Computed values

RhGa/CdSe (0001) Schottky junction / r2SCAN / interface energy 0.92 J/m²
Re/Ga2AsP (110) Schottky junction / r2SCAN / interface energy 1.38 J/m²
HfN on CdS(0001) / r2SCAN / interface energy 0.28 J/m²
HfMo2/GaP (001) Schottky junction / r2SCAN / interface energy 0.21 J/m²
Ta3Sb on c-BN(110) / r2SCAN / interface energy 3.28 J/m²
Hf2Au/InAlAs2 (001) Schottky junction / r2SCAN / interface energy 0.29 J/m²
ScGe/AlGaN2 (0001) Schottky junction / r2SCAN / interface energy 0.74 J/m²
ScAs/4H-SiC (000-1) Schottky junction / r2SCAN / interface energy 2.14 J/m²
ErSi/Si (110) Schottky junction, with interfacial Ge / r2SCAN / interface energy 0.93 J/m²
PdSi/Si (110) Schottky junction, with interfacial Zn / r2SCAN / interface energy 0.91 J/m²
CoAl on AlP(001) / r2SCAN / interface energy 1.46 J/m²
WRh3/SiGe (110) Schottky junction / r2SCAN / interface energy 0.16 J/m²
Ta2Ni/BP (001) Schottky junction / r2SCAN / interface energy 1.18 J/m²
PtSi/Si (001) Schottky junction, with interfacial Sn / r2SCAN / interface energy 0.80 J/m²
Zr3Si2 on Si(111), with segregated In / r2SCAN / interface energy 0.98 J/m²
HfSi/ZnS (110) Schottky junction / r2SCAN / interface energy -0.29 J/m²
TiAl/InAlAs2 (001) Schottky junction / r2SCAN / interface energy 0.34 J/m²
Pt7Cu on Ga2AsP(110) / r2SCAN / interface energy -0.15 J/m²
Pd2Ga/4H-SiC (000-1) Schottky junction / r2SCAN / interface energy 1.50 J/m²
Ho/GaP (110) Schottky junction / r2SCAN / interface energy -3.41 J/m²
Nb3Ge/4H-SiC (0001) Schottky junction / r2SCAN / interface energy 1.75 J/m²
LaZn/AlGaN2 (000-1) Schottky junction / r2SCAN / interface energy -0.06 J/m²
TaC/Cd2SeTe (001) Schottky junction / r2SCAN / interface energy 1.02 J/m²
Hf/AlGaN2 (10-10) Schottky junction / r2SCAN / interface energy -1.71 J/m²
TaPd3/ZnO (10-10) Schottky junction / r2SCAN / interface energy 0.74 J/m²
NiGe on CdS(000-1) / r2SCAN / interface energy 0.92 J/m²
Ti2AlC/AlSb (001) Schottky junction / r2SCAN / interface energy 0.96 J/m²
CuS/Si (110) Schottky junction / r2SCAN / interface energy 1.11 J/m²
La5Si3/Si (001) Schottky junction, with interfacial S / r2SCAN / interface energy -0.62 J/m²
VSi2/Ge (111) Schottky junction / r2SCAN / interface energy 1.82 J/m²
YSe/β-Ga2O3 (100) Schottky junction / r2SCAN / interface energy -2.38 J/m²
NbPt2/AlN (000-1) Schottky junction / r2SCAN / interface energy 2.28 J/m²